First-principles data

According to r2SCAN shifted to the HSE06 gap, Li<sub>4</sub>PoO<sub>5</sub> (space group P-1) has a refractive index at long wavelengths of 1.97, an electronic permittivity of 3.88, a refractive index at 589 nm of 2.04, a birefringence at long wavelengths of 0.057, a birefringence at 589 nm of 0.063 and a Abbe number of 15.
According to r2SCAN+rVV10 shifted to the HSE06 gap, Cr<sub>2</sub>TiO<sub>8</sub> (space group C2/c) has a refractive index at long wavelengths of 2.18, an electronic permittivity of 4.75, a refractive index at 589 nm of 2.29, a birefringence at long wavelengths of 0.169, a birefringence at 589 nm of 0.203 and a Abbe number of 15.